Computed values

H-terminated Si(001)-(2×1) except at the reaction site, reaction SiH3Cl(g) → SiH3* + Cl* (dissociative adsorption) at the two atoms of one dimer (bare Si and bare Si), A = 2.36 nm² per surface cell | transition-state theory on HSE06-D3(BJ)//r2SCAN+rVV10 (remark: r2SCAN+rVV10 missed its lab check on barriers) | log10 of the rate of crossing the barrier in s⁻¹ (from the gas at 1 Torr, per free site, 400 °C) 4.3 | log10 of the rate of crossing the barrier in s⁻¹ (from the gas at 1 Torr, per free site, 600 °C) 3.8 | log10 of the rate of crossing the barrier in s⁻¹ (from the gas at 1 Torr, per free site, 800 °C) 3.6 | log10 of the rate of crossing the barrier in s⁻¹ (from the gas at 1 Torr, per free site, 1000 °C) 3.4 | log10 of the rate constant of crossing the barrier in s⁻¹ (from the adsorbed state, 400 °C) 11.1 | log10 of the rate constant of crossing the barrier in s⁻¹ (from the adsorbed state, 600 °C) 11.4